Compound  Space group  Theory  Result
Zr4BN2  Cmcm  anisotropic Eliashberg theory in r2SCAN  Tc (anisotropic Eliashberg, r2SCAN) 0.2 K
monoclinic In₃GaTi₂O₁₀  P2₁, #4  r2SCAN+U  mean atomic volume 11.3 A^3/atom
tetragonal PtS  P4₂/mmc, #131  r2SCAN  max. principal κL (300 K, BTE, r2SCAN) 75.92 W/(m K); increase in κL from natural abundance to isotopically pure at room temperature in r2SCAN 5.0 %
LaNi3Si2  P63/mmc  linear response in r2SCAN  electron-phonon coupling parameter λel-ph 0.53